First-principles data

With HSE06+D3(BJ)//r2SCAN+rVV10, we obtain for a 6-atom Ir cluster on α-cristobalite SiO2(101) with 4.9 NH2 per nm² (unreacted with the surface) (remark: the same calculation in r2SCAN+rVV10 missed its lab check; may include a change of the surface itself; the surface is metastable, as it has a lower form) an energy of the heaped or upright form less the flat-lying form of -2.14 eV.
With ωB97X-D3(BJ), we obtain for gaseous In(CH3)3 a dipole moment of 0.01 D.
With B2GP-PLYP-D3(BJ)//ωB97X-D3(BJ), we obtain for the gas-phase ion-pair formation e⁻ + allyl → C2H3⁺ + CH2⁻ + e⁻ (parent molecule: allyl radical) (remark: not checked against measurements) a thermochemical threshold energy at 0 K of 13.28 eV.
With PBEsol, we obtain for BaSb3 (C2/m) (r2SCAN structure, axes c < b < a) (remark: without dispersion, so weakly bound layers or chains may lie too far apart) a mean Fermi velocity of 5.53 ×10⁵ m/s.
With HSE06 on r2SCAN geometries, we obtain for Cd-doped GaAs (F-43m, 6.9×10²⁰ cm⁻³, 3.12% of Ga sites substituted) (non-SOC calculation, ordered array of neutral impurities, host at its undoped r2SCAN lattice constants) (remark: this method missed its lab check) a rise of the absorption edge of 0.355 eV, an optical effective mass of the holes of 0.408 m_e and a unscreened plasma energy of 1.52 eV.
Calculations on the gas-phase dissociation SiH(NHtBu)⁻ → Si(NHtBu)⁻ + H with ωB97M-V//ωB97X-D3(BJ) (remark: not checked against measurements; a ground state's spin is unsure; more diffuse functions might bind the anion more; the ion is at best metastable) yield a dissociation energy at 0 K of 3.19 eV.
With r2SCAN+rVV10, we obtain for MgO(111) (fluorinated, initial bridging F: 13.1 nm⁻², O replaced: 1.1 nm⁻², 2 F added per O removed) (periodic surface cell, 0.92 nm² in area) (remark: a rebuilt layer, which a real surface needn't reach) a mean Bader charge before the modification (lifted surface Mg bonded to 1 F of the added atoms) of 1.76 e, a mean Bader charge after the modification (lifted surface Mg bonded to 1 F of the added atoms) of 1.78 e, a mean length of the intact back bonds to F before the modification (lifted surface Mg bonded to 1 F of the added atoms) of 1.964 Å and a mean length of the intact back bonds to F after the modification (lifted surface Mg bonded to 1 F of the added atoms) of 1.954 Å.
Calculations on the gas-phase reaction AsBr → As + Br with PBE0-D3(BJ) yield a As-Br distance to the leaving ligand in the reactant of 2.292 Å, a total Wiberg-Mayer bond order to the leaving ligand of 1.21, a relaxed force constant of the bond that breaks of 224 N/m, a Bader charge on the leaving ligand in the reactant of -0.37 e and an electronic dissociation energy to unrelaxed fragments of 279 kJ/mol.
Calculations on a Cl atom (in Cl3Sn; bonded to Sn; one of 3 alike) of reacted SnCl4 (split into Cl3Sn (on Si) and Cl (on Si)) on (2×1)-reconstructed Si(100) surface with each dimer atom capped by one H (θ = 0.85 nm⁻²) with HSE06 ΔSCF on r2SCAN+rVV10 geometries (remark: its lab check passed, but had no case like this; other products may be lower) yield a core-level Cl 2p3/2 binding energy (from the vacuum level of the adsorbate-free surface, calibrated to one measured line) of 203.34 eV.
Calculations on layered hexagonal (held flat) GaN with Gd on 16.7% of the cation sites (clamped to the wurtzite phase's (0001) plane at -1% biaxial strain, one quasi-random Ga40Gd8N48 cell) with r2SCAN (remark: not checked against measurements) yield an energy relative to the wurtzite film of 485.7 meV per formula unit.
Calculations on the gas-phase dissociative electron attachment e⁻ + GeH2(NMe2)2 → GeH(NMe2)2 + H⁻ with B2GP-PLYP-D3(BJ)//ωB97X-D3(BJ) (remark: not checked against measurements) yield a thermochemical threshold energy at 0 K of 2.84 eV.
With PBEsol (partly with r2SCAN force constants) + T-matrix and Boltzmann transport, we obtain for a germanium-on-boron substitution in c-boron arsenide (defects of charge +1, ignoring scattering from mobile carriers) (remark: the same calculation in r2SCAN missed its lab check on dopants that give free carriers; from a small supercell, whose images affect the defect strongly) a threshold defect concentration (lowering the lattice thermal conductivity at 300 K by 10%) of 7.8e+17 cm⁻³ and a threshold defect concentration (lowering the lattice thermal conductivity at 300 K by 50%) of 9.1e+18 cm⁻³.